First-principles data

Calculations on trigonal RuCo6Ag3 (space group P3m1) (+3.6% strain along the [1-100] axis, no transverse cell relaxation) with GGA-PBEsol yield a mean nearest-neighbor separation of 2.486 Å, a smallest first-neighbour distance of cobalt of 2.375 Å and a d_max from Co to its first coordination shell of 2.766 Å.

With r²SCAN, we obtain for Ir8Ni3 (space group C2/m) (+1.5% uniaxial strain along [001], other dimensions held) a mean nearest-neighbor separation of 2.653 Å, a smallest first-neighbour distance of nickel of 2.652 Å and a d_max from Ni to its first coordination shell of 2.732 Å.

Calculations on orthorhombic ordered Cu2HgSn0.5Ge0.5Se4 (space group Amm2) (in the Cu4Hg2SnGeS8 lattice) with GGA-PBEsol yield a mean nearest-neighbor separation of 2.315 Å and a mean distance d_avg of the 4 nearest atoms from the Se site of 2.367 Å.

With r²SCAN, we obtain for karrooite (MgTi2O5) (space group Cmcm) (+1.8% shear strain between [010] and [100]) a mean nearest-neighbor separation of 1.890 Å, a smallest first-neighbour distance of oxygen of 1.811 Å and a d_max from O to its first coordination shell of 2.195 Å.

With r²SCAN, we obtain for CaYZn2Ga2 (space group P-3m1) (+2% biaxial strain in the (0001) plane, other dimensions held) a mean nearest-neighbor separation of 2.791 Å, a smallest first-neighbour distance of yttrium of 3.066 Å and a d_max from Y to its first coordination shell of 3.069 Å.

With r²SCAN, we obtain for rhombohedral ordered Ca3Mo0.5W0.5O6 (space group R-3) (+3% strain along the [11-20] axis, no transverse cell relaxation) a mean nearest-neighbor separation of 2.056 Å, a smallest first-neighbour distance of tungsten of 1.937 Å and a d_max from W to its first coordination shell of 1.944 Å.

Calculations on orthorhombic Ge2H6O2S (space group Cmcm) (-2.25% strain along the [010] axis, no transverse cell relaxation) with HSE06+D3 yield a mean nearest-neighbor separation of 1.499 Å, a smallest first-neighbour distance of germanium of 1.514 Å and a d_max from Ge to its first coordination shell of 1.517 Å.

Calculations on monoclinic VSn2S4Se2 (space group C2/m) (in the TaSn2S4Se2 lattice) with rVV10 yield a mean nearest-neighbor separation of 2.545 Å and a mean distance d_avg of the 6 nearest atoms from the V site of 2.501 Å.

With r²SCAN, we obtain for monoclinic YIn2AlN4 (space group C2/m) (in the YSc2AlN4 lattice) a mean nearest-neighbor separation of 2.189 Å and a mean distance d_avg of the 6 nearest atoms from the In site of 2.304 Å.

With r²SCAN, we obtain for orthorhombic Ti2ZrTaW4Si4 (space group Amm2) (in the Hf2ZrTaW4Si4 lattice) a mean nearest-neighbor separation of 2.592 Å and a mean distance d_avg of the 15 nearest atoms from the Ti site of 3.008 Å.

Calculations on orthorhombic VNiSi (space group Pnma) (applied [001]–[100] shear of +1.5%) with r²SCAN yield a mean nearest-neighbor separation of 2.330 Å, a smallest first-neighbour distance of vanadium of 2.498 Å and a d_max from V to its first coordination shell of 3.247 Å.

With HSE, we obtain for trigonal SrCu2GeS4 (space group P3221) (+4.5% strain along the [11-20] axis, no transverse cell relaxation) a mean nearest-neighbor separation of 2.374 Å, a smallest first-neighbour distance of strontium of 3.125 Å and a d_max from Sr to its first coordination shell of 3.970 Å.

With HSE, we obtain for rhombohedral LiLuS2 (space group R-3m) (-4.5% equibiaxial strain in (0001), other strain components zero) a mean nearest-neighbor separation of 2.599 Å, a smallest first-neighbour distance of lutetium of 2.628 Å and a d_max from Lu to its first coordination shell of 2.628 Å.

With HSE, we obtain for NiAs-type baria (space group P63/mmc) (-2.4% equibiaxial strain in (11-20), other strain components zero) a mean nearest-neighbor separation of 2.672 Å, a smallest first-neighbour distance of barium of 2.672 Å and a d_max from Ba to its first coordination shell of 2.700 Å.

Calculations on tetragonal HfW2N (space group P4/nmm) (in the HfTa2N lattice) with GGA-PBEsol yield a mean nearest-neighbor separation of 2.372 Å and a mean radius of the first coordination shell around the tungsten site of 2.733 Å.

With r²SCAN, we obtain for rhombohedral CdSc2SiO6 (space group R3) (in the CdIn2SiO6 lattice) a mean nearest-neighbor separation of 1.920 Å.

Calculations on AuAl (space group P21/m) (+1.5% uniaxial strain along [001], other dimensions held) with r²SCAN yield a mean nearest-neighbor separation of 2.609 Å, a smallest first-neighbour distance of gold of 2.596 Å and a d_max from Au to its first coordination shell of 3.332 Å.

Calculations on cubic BaBi2O4 (space group Fd-3m) (in the BaLu2O4 lattice) with r²SCAN yield a mean nearest-neighbor separation of 2.325 Å and a mean distance d_avg of the 6 nearest atoms from the Bi site of 2.318 Å.

Calculations on trigonal TaW4MoAs6 (space group P3m1) (+1.6% strain along the [0001] axis, no transverse cell relaxation) with r²SCAN yield a mean nearest-neighbor separation of 2.545 Å, a smallest first-neighbour distance of tungsten of 2.528 Å and a d_max from W to its first coordination shell of 2.589 Å.

With HSE, we obtain for trigonal RbTlAg2Te2 (space group P-3m1) (in the RbKAg2Te2 lattice) a mean nearest-neighbor separation of 3.093 Å and a mean distance d_avg of the 12 nearest atoms from the Tl site of 3.627 Å.

Calculations on monoclinic C5H4F2OS2 (space group C2/c) (+1.5% equibiaxial strain in (100), other strain components zero) with HSE06+D3 yield a mean nearest-neighbor separation of 1.281 Å, a smallest first-neighbour distance of hydrogen of 1.087 Å and a d_max from H to its first coordination shell of 1.090 Å.

With HSE, we obtain for orthorhombic ordered Hg0.75Mg0.25S (space group Amm2) (applied [001]–[010] shear of +1.2%) a mean nearest-neighbor separation of 2.513 Å, a smallest first-neighbour distance of mercury of 2.549 Å and a d_max from Hg to its first coordination shell of 2.572 Å.

Calculations on wurtz-stannite Cu2FeSiS4 (up-up-down-down spin configuration) with GGA-PBEsol yield a mean nearest-neighbor separation of 2.192 Å.

Calculations on orthorhombic Co2Ag3Cu3 (space group Amm2) (applied [010]–[001] shear of +3%) with GGA-PBEsol yield a mean nearest-neighbor separation of 2.523 Å, a smallest first-neighbour distance of silver of 2.614 Å and a d_max from Ag to its first coordination shell of 2.964 Å.

Calculations on tetragonal SrMg6Al2 (space group P4/mmm) (+1.5% equibiaxial strain in (001), other strain components zero) with r²SCAN yield a mean nearest-neighbor separation of 2.958 Å, a smallest first-neighbour distance of strontium of 3.560 Å and a d_max from Sr to its first coordination shell of 3.764 Å.

With GGA-PBEsol, we obtain for orthorhombic TiWMoCo (space group Imm2) (+1% strain along the [010] axis, no transverse cell relaxation) a mean nearest-neighbor separation of 2.638 Å, a smallest first-neighbour distance of tungsten of 2.628 Å and a d_max from W to its first coordination shell of 3.130 Å.

Calculations on monoclinic ordered Hf0.5Ti0.5CrN (space group Pm) (applied [100]–[010] shear of +1.5%) with GGA-PBEsol yield a mean nearest-neighbor separation of 1.997 Å, a smallest first-neighbour distance of chromium of 1.942 Å and a d_max from Cr to its first coordination shell of 1.982 Å.

With r2SCAN+rVV10, we obtain for CaH2Se2 (space group P-3m1) (on the lattice of CaH2S2) a mean nearest-neighbor separation of 1.743 Å and a mean radius of the first coordination shell around the selenium site of 1.460 Å.

Calculations on rhombohedral TcCuF6 (space group R-3) (+1.5% equibiaxial strain in (0001), other strain components zero) with r²SCAN yield a mean nearest-neighbor separation of 1.932 Å, a smallest first-neighbour distance of fluorine of 1.915 Å and a d_max from F to its first coordination shell of 2.053 Å.

Calculations on Hf2TlC (space group P63/mmc) (+3% uniaxial strain along [0001], other dimensions held) with r²SCAN yield a mean nearest-neighbor separation of 2.509 Å, a smallest first-neighbour distance of hafnium of 2.274 Å and a d_max from Hf to its first coordination shell of 2.274 Å.

With r2SCAN+D3(BJ), we obtain for rhombohedral stannic sulfide (SnS2) (space group R-3m) (in the SnSe2 lattice) a mean nearest-neighbor separation of 2.620 Å and a mean distance d_avg of the 3 nearest atoms from the S site of 2.620 Å.

Calculations on monoclinic TaPt2S3Se3 (space group Cm) (+3.6% equibiaxial strain in (100), other strain components zero) with r2SCAN+D3(BJ) yield a mean nearest-neighbor separation of 2.432 Å, a smallest first-neighbour distance of tantalum of 2.327 Å and a d_max from Ta to its first coordination shell of 3.173 Å.